First-principles data

YNaAsBr [R3m, rhombohedral], at 6 GPa by DFT-LDA (remark: without LO-TO splitting) → highest zone-center phonon frequency 230 cm⁻¹
Ti3ZrSe8 [Cmmm, orthorhombic] by MACE-MPA-0 (machine-learned potential) (remark: without LO-TO splitting) → highest zone-center phonon frequency 241 cm⁻¹
CsCl-type PdMg by AM05 (remark: without LO-TO splitting) → highest zone-center phonon frequency 250 cm⁻¹
Mo4Se5Te3 [Pm] by PBE+D3(BJ) (remark: without LO-TO splitting) → highest zone-center phonon frequency 331 cm⁻¹